Calculated properties

zircon-type HfSiO4, point defect Co_Hf, charge -2, spin 3/2, about Cs symmetry, nucleus: Co with 6 O at 2.05 to 2.33 Å, part of the defect and with the most spin by hybrid DFT (HSE06) (remark: transition-metal guests' couplings missed their lab check; the orbital term is left out, and may be large) → isotropic HFC a_iso for cobalt-59 -176 MHz, axial hyperfine interaction constant b for Co-59 (A∥ = a + 2b) -12.3 MHz
sinoite (Si2N2O), point defect Co_Si, charge 0, spin 5/2, about C1 symmetry, nucleus: Co with 1 O at 1.78 Å and 3 N at 1.81 to 1.84 Å, part of the defect and with the most spin by PBEsol on HSE06 geometries (remark: transition-metal guests' couplings missed their lab check; the orbital term is left out, and may be large) → isotropic HFC a_iso for cobalt-59 -90.9 MHz, axial hyperfine interaction constant b for Co-59 (A∥ = a + 2b) -2.57 MHz
zinc-blende Si0.5Ge0.5, point defect Co_i, an ordered alloy, charge +1, spin 1, about Td symmetry, nucleus: Co with 4 Si at 2.45 to 2.46 Å and 6 Ge at 2.80 to 2.81 Å, part of the defect and with the most spin by DD-PBE0 on HSE06 geometries (remark: transition-metal guests' couplings missed their lab check; the orbital term is left out, and may be large) → isotropic HFC a_iso for cobalt-59 -107 MHz, axial hyperfine interaction constant b for Co-59 (A∥ = a + 2b) 0.00 MHz